DFT (PBE) gives InScZnO<sub>4</sub> (space group R3m) (remark: doubtful: it includes the strain energy of another functional's geometry) a formation energy of -2.23 eV per atom.
MACE-MPA-0 (machine-learned potential) gives MgSiO<sub>3</sub> (space group C2/m) a shear modulus (Hill average) of 57.37 GPa and a Young's modulus (Hill average) of 154.7 GPa. As measured, MgSiO3 (bridgmanite, Pnma) has a shear modulus of 184.2 GPa. As measured, MgSiO3 (phase not stated) has a Young's modulus of 90 GPa (ceramic).